Computed values

Compound; Symmetry; Case; Theory; Remark; Result
Sc4GeS3; R-3m; spin-orbit: if heavy; anisotropic Eliashberg theory in r²SCAN; -; anisotropic Eliashberg Tc (r2SCAN, with any spin-orbit correction) 2.4 K
TaMoTe4; Pmn21; -; PBEsol; -; line resistivity at 8 nm linewidth and 300 K (square cross-section, spin-orbit effects included) 52.6 uOhm cm
Sc3ZrO; P4/mmm; -; r2SCAN; -; magnetic moment 0.0 μB/atom
LaCuIn; P-62m; -; r²SCAN+rVV10; -; "G 32 GPa; Young's modulus E 83 GPa"
Nd2O2(O2); C2/m; -; HSE06; 4f levels left out; calculated Eg 5.3 eV
KPr3Se4; P6_3/mmc; -; r2SCAN; -; intrinsic resistivity at 300 K 111 uOhm cm
MgCd3Te4; Amm2; -; Boltzmann equation in r²SCAN+rVV10; -; "fraction of the phonon thermal conductivity carried by interband tunneling at room temperature (r2SCAN BTE) 1.91 %; anisotropy factor κ_lat(max)/κ_lat(min) at room temperature from the BTE with the r2SCAN meta-GGA 1.12; lattice thermal conductivity along the least conductive direction at room temperature (BTE, r2SCAN) 3.69 W/m·K; mean phonon Γ/ω at room temperature (r2SCAN BTE) 1.90 %; average κL at room temperature (BTE, r2SCAN) 3.92 W/m·K"
Hg2ZnTe3; Cc; -; the Wannier-Mott model (on r²SCAN's masses and permittivity); by the Wannier-Mott model; calculated exciton binding energy included in the optical gap 0.00 eV
Y2GeO2; I4/mmm; -; r²SCAN+rVV10; -; "G 34 GPa; Young's modulus E 88 GPa"
B2 ScAl; Pm-3m; -; r²SCAN+rVV10; -; magnetic moment 0.0 μB/atom
Sb3Se2S; P-3m1; -; r²SCAN with spin-orbit coupling; -; electronic band gap (r2SCAN meta-GGA, SOC included) 0.00 eV
ZnInON; Pca2_1; -; HSE06; -; calculated Eg 1.4 eV